DFT results

CaBi2ZrO6 (space group R3, #146), Bi-site Cd (site 2 of 2), 1/8 substitution | HSE06 hybrid DFT | ΔE_sub 1.93 eV
Ca3Ag3As2Sb (space group P31m, #157), Ag-site Zn, 1/18 substitution | rev-vdW-DF2 (remark: doubtful) | ΔE_sub 0.67 eV
BaOsF6 (space group R-3m, #166), Ba-site Y, 1/4 substitution | r2SCAN+rVV10 | ΔE_sub 0.62 eV
chalcopyrite silver gallium selenide, Ag-site Hg, 1/10 substitution | HSE06 hybrid DFT (remark: doubtful) | ΔE_sub 1.27 eV
paramelaconite (Cu4O3), Cu-site In (4-fold site), 1/16 substitution | DFT (PBEsol) (remark: doubtful: it relaxed to a cell whose proportions differ from the given one's by over 8%) | ΔE_sub -0.88 eV
Ba3SiO5 (space group I4/mcm), Ti substituting for Ba (8-fold site), 1 in 12 | SevenNet-l3i5 (machine-learned potential) | ΔE_sub 1.41 eV
HfTiNiSi2 (space group I-4m2, #119), Hf-site Sc, 1/5 substitution | DFT (PBEsol) | ΔE_sub -0.46 eV
infinite-layer CaCuO2, O-site Se, 1/16 substitution | TM (remark: doubtful: it includes the strain energy of another functional's geometry) | ΔE_sub 4.27 eV
PdGeS (space group Pca21, #29), Ge-site As, 1/8 substitution | r2SCAN meta-GGA | ΔE_sub 0.31 eV
ZrNi2Si2 (space group I4/mmm, #139), Ni-site Pb, 1/10 substitution | PET-OMat-S (machine-learned potential) | ΔE_sub 4.58 eV
Sr2ZnO3 (space group Pnma, #62), O-site S (site 1 of 3), 1/24 substitution | r2SCAN meta-GGA | ΔE_sub 1.79 eV
chalcopyrite CuAlS2 (space group I-42d), Te substituting for S, 1 in 16 | r2SCAN meta-GGA | ΔE_sub 1.66 eV
SrAu2Ge2 (space group Cmme), Al substituting for Ge (4-fold site), 1 in 12 | HSE06 hybrid DFT | ΔE_sub -0.56 eV
In3N2P (space group Cmc21, #36), In-site Mg (site 3 of 3), 1/12 substitution | DFT-LDA (remark: doubtful: it includes the strain energy of another functional's geometry) | ΔE_sub -0.79 eV
MoAl5 (space group P6322), W substituting for Mo, 1 in 6 | MS-B86bl (remark: doubtful: it includes the strain energy of another functional's geometry) | ΔE_sub 0.50 eV
Ti3N (space group R-3c, #167), Ti-site Sn, 1/24 substitution | PET-MAD-S 1.6 (machine-learned potential) | ΔE_sub 1.59 eV